Cr3Si-type V3Ni was studied in r2SCAN, where its net moment equals 0.00 μB/atom.